DFT results

HISS predicts that NiGe (nickel germanide) (P4/nmm) (ε_biax = -3% in the (110) plane) (remark: without LO-TO splitting) has a highest zone-center phonon of 340 cm⁻¹. BEEF-vdW predicts that Ga1 In1 Mo2 O6 (Pm) (remark: doubtful) has a spin polarisation near the Fermi level of 83.86 %. HSE06+D3(BJ) gives Te4 Ti1 Zr1 (P2/m) (uniaxial strain ε = -1% along [001]) a computed band gap of 0.00 eV. r2SCAN+rVV10 gives NbPd2Al (P4/mmm) a resistivity times mean free path, ρλ (in the basal plane) of 7.818 10⁻¹⁶ Ω m² and a resistivity times mean free path, ρλ (along c) of 14.39 10⁻¹⁶ Ω m². GGA-PBEsol gives C1 Ge1 Y2 (R-3m) a density of states within about 0.2 eV of the Fermi level of 0.357 states/eV per atom, a mean Fermi velocity of 5.108 10⁵ m/s, a shear modulus (Hill average) of 52.58 GPa, a Young's modulus (Hill average) of 131.0 GPa, an elastic constant C11 of 168.7 GPa and an elastic constant C12 of 51.58 GPa. optB88-vdW predicts that WGe2 (I4/mmm) (+1.5% uniaxial strain along [100]) has a density of states within about 0.2 eV of the Fermi level of 0.312 states/eV per atom, a mean Fermi velocity of 4.398 10⁵ m/s, an energy relative to the unstrained cell of 2.722 meV/atom and a uniaxial stress, positive in tension of 3.711 GPa. GGA-PBEsol gives Be1 Cd1 O2 (I-42d) (at 12 GPa) a volume of 9.6 Å³ per atom. GGA-PBEsol gives CsNaCrCl6 (P312) (on the lattice of CsNaMoCl6) a computed band gap of 0.00 eV.